DFT results

Task: estimate the r2SCAN result for Ba2ZrTiO6 [P4mm].
Answer: formation energy per atom -3.50 eV per atom

Q: What does HSE06 give for As2 Ca1 Cd1 Sr1 [Cmc2_1, No. 36]?
A: The formation energy per atom is -1.08 eV per atom.

Q: What does r2SCAN give for BeGeN2 [P-4m2]?
A: The formation energy per atom is -0.76 eV per atom.

Task: estimate the r2SCAN+D4 result for ScAl2Se3Br2 [P-3m1].
Answer: formation energy per atom -1.34 eV per atom

Task: estimate the PBE0 result for chalcopyrite-type NaPN2.
Answer: formation energy per atom -0.71 eV per atom

Q: What does r2SCAN give for TaPt3 [Pmma]?
A: The formation energy per atom is -0.76 eV per atom.

Task: estimate the r2SCAN result for potassium oxide (K2O) [P4_2/mnm, No. 136].
Answer: formation energy per atom -1.09 eV per atom
In the lab, K2O (Fm-3m) shows a formation enthalpy of -361.5 kJ/mol (298 K).

Task: estimate the r2SCAN result for I1 P1 Te2 Zn4 [I-4, No. 82].
Answer: formation energy per atom -0.50 eV per atom

Q: What does HSE06+D3 give for iodine monochloride (ICl) [P2_1/c, No. 14]?
A: The formation energy per atom is -0.21 eV per atom.
When it is measured, the formation enthalpy is -35 kJ/mol, or -0.181 eV/atom (monoclinic).

Task: estimate the r2SCAN+rVV10 result for germanium arsenide (GeAs) [R3m, No. 160].
Answer: formation energy per atom -0.04 eV per atom

Q: What does rev-vdW-DF2 give for InGaSeS [P-3m1]?
A: The formation energy per atom is -0.55 eV per atom.

Q: What does r2SCAN give for Lu2 Ni1 [I4/mcm, No. 140]?
A: The formation energy per atom is -0.24 eV per atom.

Task: estimate the r2SCAN+rVV10 result for Ga2 I4 Sn1 [C2/m, No. 12].
Answer: formation energy per atom -0.36 eV per atom

Q: What does r2SCAN give for K1 Mo1 N1 O2 [P4mm, No. 99]?
A: The formation energy per atom is -1.62 eV per atom.

Task: estimate the r2SCAN+rVV10 result for In2HSe3I [Cm].
Answer: formation energy per atom -0.43 eV per atom

Task: estimate the r2SCAN result for rubidium iodate (RbIO3) [R3m, No. 160].
Answer: formation energy per atom -1.04 eV per atom

Task: estimate the r2SCAN result for Ac2 O9 Zr3 [P-1, No. 2].
Answer: formation energy per atom -3.71 eV per atom

Task: estimate the r2SCAN result for Al1 C1 O1 Sc1 [R-3m, No. 166].
Answer: formation energy per atom -1.90 eV per atom

Q: What does r2SCAN give for Cs2TeO3 [P321]?
A: The formation energy per atom is -1.61 eV per atom.

Task: estimate the r2SCAN+rVV10 result for Au1 Ba1 F1 S1 [Cmme, No. 67].
Answer: formation energy per atom -2.29 eV per atom

Task: estimate the r2SCAN result for As1 Ir1 Sc1 [Pnma, No. 62].
Answer: formation energy per atom -1.06 eV per atom

Task: estimate the r2SCAN result for In1 Li1 Mg1 Pd1 [F-43m, No. 216].
Answer: formation energy per atom -0.44 eV per atom

Q: What does r2SCAN+rVV10 give for Na2 S3 Ti1 [C2/m, No. 12]?
A: The formation energy per atom is -1.52 eV per atom.

Q: What does r2SCAN give for Br6 Ca6 Cl6 Pb1 S1 [R-3, No. 148]?
A: The formation energy per atom is -2.31 eV per atom.